MgZn5Te6 in P3m1 by evGW@r2SCAN -> calculated energy band gap 2.83 eV
Ga3P2As in P3m1, -1.5% biaxial strain in the (0001) plane by GFN1-xTB (tight binding) -> strain energy Es 4.786 meV atom⁻¹, half-trace of the in-plane stress tensor (compression negative) -2.290 GPa